a vacuum-separated HfO$_2$ (111) slab containing 5 cation planes and constructed from the non-centrosymmetric orthorhombic structure (space group Pca2_1) (P ∥ c, 5 H$_2$O(ads) per face, 45 Å² cell) was studied in r2SCAN+rVV10 (remark: the same calculation in HSE06 missed its lab check; some molecules are loosely bound and turn easily; sensitive to the arrangement of H; the k-mesh can miss a band edge), where its ionisation energy (from the bulk band edge, polarization's positive face) equals 5.13 eV and its ionisation energy (from the bulk band edge, polarization's negative face) equals 8.33 eV.

Within r2SCAN+rVV10, a free-standing (001) film of 6 cation layers cut from polar orthorhombic (Pca21) ZrO2 (polar axis c, with 2 × (O added as a peroxide) on each face per 27 Å² cell, faces named by its polarization as cut) (remark: not checked against measurements; the film left that phase as it relaxed, and what it became depends on the search; the k-mesh can miss a band edge) is found to have an ionisation energy (polarization's positive face) of 7.66 eV, an ionisation energy (polarization's negative face) of 7.66 eV, an electron affinity (polarization's positive face) of 4.38 eV, an electron affinity (polarization's negative face) of 4.39 eV and a theoretical band gap (counting any surface states) of 3.28 eV.